DFT results

We ran r2SCAN shifted to the HSE06 gap on marcasite-type osmium diantimonide and found that its RI (long-wavelength limit) is 4.02, its ε$_{inf}$ is 16.1, its real refractive index (589 nm) is 4.44, its double refraction at long wavelengths is 0.584, its 589 nm birefringence is 0.564 and its direct absorption onset at α = 1 μm⁻¹ is 1.44 eV.
We ran r2SCAN shifted to the HSE06 gap + spin-orbit coupling on InI$_{2}$Br [P1] and found that its RI (long-wavelength limit) is 2.21, its ε$_{inf}$ is 4.91, its real refractive index (589 nm) is 2.38, its double refraction at long wavelengths is 0.065, its 589 nm birefringence is 0.083 and its direct absorption onset at α = 1 μm⁻¹ is 2.63 eV.
When KTl$_{3}$Se$_{2}$O$_{6}$ [C2/m] is calculated with r2SCAN shifted to the HSE06 gap, the RI (long-wavelength limit) is 2.04, the ε$_{inf}$ is 4.18, the real refractive index (589 nm) is 2.12, the double refraction at long wavelengths is 0.102, the 589 nm birefringence is 0.111 and the Abbe number is 18.
We ran r2SCAN+rVV10 shifted to the HSE06 gap on C$_{10}$H$_{12}$N$_{2}$O$_{7}$ [P1] and found that its RI (long-wavelength limit) is 1.68, its ε$_{inf}$ is 2.82, its real refractive index (589 nm) is 1.71, its double refraction at long wavelengths is 0.309, its 589 nm birefringence is 0.337 and its Abbe number is 32.